First-principles data

With WC, we obtain for BaTiS4 [C2/c] (-1% biaxial strain in the (100) plane) (remark: doubtful) a hole eff. mass (directional harmonic avg.) of 1.029 m0.
With r2SCAN+D3(BJ), we obtain for C18H8B2N4O4 [No. 2] (remark: doubtful) a hole eff. mass (directional harmonic avg.) of 1.131 m0.
With r²SCAN, we obtain for KLiSn4Cl10 [No. 97] (at 4.5 GPa) a hole eff. mass (directional harmonic avg.) of 0.977 m0.
With r2SCAN+rVV10, we obtain for tetragonal BiFeO3 (-1.5% uniaxial strain along [100]) (remark: doubtful) a hole eff. mass (directional harmonic avg.) of 1.360 m0.
With rev-vdW-DF2, we obtain for C6H8O4 [No. 1] (at 4 GPa) (remark: doubtful) a hole eff. mass (directional harmonic avg.) of 4.351 m0.
Calculations on AlGaS2Se [No. 36] (-1.6% biaxial strain in the (010) plane) with vdW-DF-cx yield a hole eff. mass (directional harmonic avg.) of 1.099 m0.
Calculations on C8H10N2 [No. 14] with TASK yield a hole eff. mass (directional harmonic avg.) of 1.753 m0.
Calculations on Cs3VO4 [No. 44] with HSE (remark: doubtful) yield a hole eff. mass (directional harmonic avg.) of 4.039 m0.
With WC, we obtain for SrMg3SnN4 [No. 8] (remark: doubtful) a hole eff. mass (directional harmonic avg.) of 1.119 m0.
Calculations on Sc3GaAl4N8 [No. 8] (-2% biaxial strain in the (010) plane) with GGA-PBEsol (remark: doubtful) yield a hole eff. mass (directional harmonic avg.) of 2.962 m0.
Calculations on SrCF [C2/m] (-4.5% biaxial strain in the (001) plane) with HSE (remark: doubtful) yield a hole eff. mass (directional harmonic avg.) of 5.037 m0.
With optB88-vdW, we obtain for MgLu2SiO6 [No. 148] (remark: doubtful) a hole eff. mass (directional harmonic avg.) of 2.241 m0.
Calculations on NaSbO3 [No. 63] (-2% uniaxial strain along [010]) with r²SCAN yield a hole eff. mass (directional harmonic avg.) of 1.391 m0, an E_strain of 4.507 meV atom⁻¹ and a σ_uniaxial (tensile > 0) of -6.253 GPa.
Calculations on Pb4CdSe2Te3 [No. 160] (on the lattice of Hg4CdSe2Te3) with r²SCAN yield a hole eff. mass (directional harmonic avg.) of 0.604 m0.
Calculations on RbSrCl3 [No. 148] with HSE (remark: doubtful) yield a hole eff. mass (directional harmonic avg.) of 2.277 m0.
Calculations on BaCrO4 [No. 88] (-0.5% uniaxial strain along [100]) with GGA-PBEsol (remark: doubtful) yield a hole eff. mass (directional harmonic avg.) of 2.320 m0.
With rVV10, we obtain for C10H9N3 [No. 2] (at 1.5 GPa) a hole eff. mass (directional harmonic avg.) of 2.554 m0.
Calculations on Sr2BiSbO4BrCl [No. 6] (at 4 GPa) with GGA-PBEsol yield a hole eff. mass (directional harmonic avg.) of 1.238 m0.
With LDA, we obtain for C2H6Zn [No. 14] (remark: doubtful) a hole eff. mass (directional harmonic avg.) of 1.941 m0.
With GGA-PBEsol, we obtain for Cu2GaAlS4 [No. 82] (-3% uniaxial strain along [110]) a hole eff. mass (directional harmonic avg.) of 0.533 m0, an E_strain of 5.413 meV atom⁻¹ and a σ_uniaxial (tensile > 0) of -3.084 GPa.
With r2SCAN+D3(BJ), we obtain for Se2S [No. 4] (-3.6% biaxial strain in the (001) plane) (remark: doubtful: it relaxed to a cell whose proportions differ from the given one's by over 8%) a hole eff. mass (directional harmonic avg.) of 0.804 m0, an E_strain of 6.207 meV atom⁻¹ and a mean biaxial stress (tension positive) of -1.051 GPa.
With mBJ, we obtain for AgAuCdO2 [No. 15] (remark: doubtful) a hole eff. mass (directional harmonic avg.) of 0.543 m0.
With rev-vdW-DF2, we obtain for HfZr2S3Se3 [No. 8] (-0.8% biaxial strain in the (001) plane) a hole eff. mass (directional harmonic avg.) of 0.280 m0, an E_strain of 1.507 meV atom⁻¹ and a mean biaxial stress (tension positive) of -1.203 GPa.
With r²SCAN, we obtain for MnZnGa4O8 [F-43m] (-2% biaxial strain in the (111) plane) (remark: doubtful) a hole eff. mass (directional harmonic avg.) of 3.520 m0.